PBEsol on r2SCAN geometries predicts that Cd at the Zr position (CdZr) in zirconium carbide (ZrC) (Fm-3m, no. 225) (rich limits set by the pure elements or spontaneous vacancies, ignoring other compounds) (remark: not checked against measurements) has a solution energy (Zr-rich, Cd from bulk Cd) of 6.11 eV and a solution energy (C-rich, Cd from bulk Cd) of 5.14 eV.
r2SCAN meta-GGA predicts that Li in an interstitial position (Li_{i}) in titanium disilicide (TiSi2) (Cmcm, no. 63) (remark: not checked against measurements) has a solution energy (against bulk Li) of 2.02 eV.
PBEsol on r2SCAN geometries gives Ge at the vanadium position (Ge_{V}) in vanadium aluminum carbide (V2AlC) (P63/mmc, no. 194) (remark: not checked against measurements) a solution energy (against bulk Ge and bulk V) of 3.82 eV.
r2SCAN meta-GGA predicts that amorphous Y2Si2O7 with one added Ni atom (charge -1, Fermi level at mid-gap, mean over cells' lowest sites) (remark: not checked against measurements; a learned potential made the glass) has a solution energy (against bulk Ni) of 3.00 eV and a solution energy (against a free Ni atom) of -1.59 eV.
PBEsol on rescaled r2SCAN geometries predicts that B trapped at a vacancy of Si in dinickel silicide (Ni2Si) (Pnma, no. 62) (B next to 9 Ni, including the vacancy's formation, B taken from α-rhombohedral B, removed Si referred to the pure element) (remark: not checked against measurements) has a solution energy (without zero-point energy) of 1.40 eV.
optB86b-vdW on r2SCAN geometries gives Cd at the Al position (CdAl) in ruthenium aluminide (RuAl) (Pm-3m, no. 221) (rich limits set by the pure elements or spontaneous vacancies, ignoring other compounds) (remark: not checked against measurements) a solution energy (Ru-rich, Cd from bulk Cd) of 1.66 eV and a solution energy (Al-rich, Cd from bulk Cd) of 2.91 eV.
PBEsol on rescaled r2SCAN geometries predicts that H trapped at a vacancy of Si in nickel disilicide (NiSi2) (Fm-3m, no. 225) (H next to 1 Ni and 1 Si, including the vacancy's formation, H taken from H2 gas, removed Si referred to the pure element) (remark: not checked against measurements) has a solution energy (without zero-point energy) of 1.06 eV and a solution energy (with zero-point energy from r2SCAN) of 1.12 eV.
r2SCAN meta-GGA predicts that Ru at the Ti position (RuTi) in titanium monosilicide (TiSi) (Pnma, no. 62) (remark: not checked against measurements) has a solution energy (against bulk Ru and bulk Ti) of 1.54 eV.
DD-PBE0 on r2SCAN geometries gives amorphous Si2N2O with one added Sr atom (charge +1, Fermi level at mid-gap, mean over cells' lowest sites) (remark: not checked against measurements; a learned potential made the glass; charge or spin leaves the guest in some cells; the guest binds to a flaw of the glass in some cells) a solution energy (against a free Sr atom) of -3.25 eV.
RPBE on rescaled r2SCAN geometries gives O in an interstitial position (O_{i}) in titanium carbide (TiC) (Fm-3m, no. 225) (most stable site, O takes a site of C and pushes that atom out, O next to 6 Ti and 1 C, host C displaced off the lattice sites, O taken from H2O with release of H2) (remark: not checked against measurements) a solution energy (without zero-point energy) of 1.61 eV and a solution energy (with zero-point energy from r2SCAN) of 1.39 eV.
r2SCAN meta-GGA gives Be at the N position (BeN) in diniobium nitride (Nb2N) (P-31m, no. 162) (the lowest of the inequivalent sites) (remark: not checked against measurements) a solution energy (against bulk Be and N2) of 4.00 eV.
r2SCAN meta-GGA gives In on Al's site in Mo3Al (Pm-3n) (remark: not checked against measurements) a solution energy (against bulk In and bulk Al) of 1.67 eV.
r2SCAN meta-GGA gives interstitial Ru in Mo3Si (Pm-3n) (remark: not checked against measurements) a solution energy (against bulk Ru) of 6.01 eV.
PBEsol on rescaled r2SCAN geometries predicts that S trapped at a vacancy of Al in Ru2Al3 (I4/mmm) (the lowest of the inequivalent Al sites, S next to 4 Ru and 5 Al, including the vacancy's formation, S taken from H2S with release of H2, removed Al referred to the pure element) (remark: not checked against measurements) has a solution energy (without zero-point energy) of 0.48 eV and a solution energy (with zero-point energy from r2SCAN) of 0.40 eV.
optB86b-vdW on r2SCAN geometries gives K at the Al position (KAl) in rhodium aluminide (RhAl) (Pm-3m, no. 221) (remark: not checked against measurements) a solution energy (against bulk K and bulk Al) of 5.12 eV.
PBE0-D3(BJ) on r2SCAN+rVV10 geometries predicts that one triplet O2 molecule in SnO2 with an amorphous structure (at one cell's lowest site, centred 2.16 Å from the nearest atom of the undisturbed glass, closest contact O to O 2.27 Å) (remark: not checked against measurements; a learned potential made the glass; the search can miss sites where the gas takes an electron or reacts) has a solution energy (from the free gas, negative if bound) of 2.03 eV.